Calculated properties

HSE06 on r²SCAN geometries gives an O atom (bonded to 2 In, 1 Ga and 1 Zn; to 1 In, 1 Ga and 1 Zn without the defect; 2.73 Å from the defect) at an O vacancy holding one H (charge -1; as H on metal; the missing O was bonded to 1 In, 1 Ga and 2 Zn; nearest metals Zn at 2.0 Å, In at 2.1 Å, Zn at 2.3 Å, Ga at 2.4 Å and Zn at 2.9 Å) in amorphous In-Ga-Zn oxide (In:Ga:Zn = 5:1:6) (remark: such values missed their lab check; a learned potential made the glass; it may ionize in a larger cell; metals trap two of the electrons, and in HSE06 such forms are almost never as stable as charge +1) a C_Q(¹⁷O) of 4.02 MHz.

LAK on r²SCAN geometries predicts that an O atom (bonded to 3 In and 1 Zn; 2.70 Å from the defect) at an O vacancy holding one H (charge -1; as H on metal; the missing O was bonded to 4 In; nearest metals In at 1.9 Å, In at 2.0 Å, In at 2.5 Å, In at 2.7 Å and Ga at 3.6 Å) in amorphous InGaZnO4 with a low mass density of 5.53 g cm⁻³ (remark: such values missed their lab check; a learned potential made the glass; metals trap two of the electrons, and in HSE06 such forms are almost never as stable as charge +1; includes a lasting rearrangement of the glass) has a C_Q(¹⁷O) of 0.67 MHz.